Simulation summary

At the r2SCAN+D3(BJ) level, C8H7ClO2Ru [P-1] (remark: doubtful: the cell isn't fully relaxed) shows an average volume per atom of 12 Å³ per atom.